Computed values

PbBrI (R-3m); PET-OMAD-S+D3(BJ) (machine-learned potential); lowest optical phonon frequency at Γ (imaginary shown as negative): 19.76 1/cm
B2 TiRu (Pm-3m), +6.75% shear strain between [001] and [110]; DFT (PBEsol); lowest optical phonon frequency at Γ (imaginary shown as negative): 212.0 1/cm
TiTa4 (R-3m), (0001)-plane biaxial strain: -3.6%; HSE06 hybrid DFT; lowest optical phonon frequency at Γ (imaginary shown as negative): 76.40 1/cm
Hg2Zn3S3Te2 (R3m); r2SCAN meta-GGA; lowest optical phonon frequency at Γ (imaginary shown as negative): 16.90 1/cm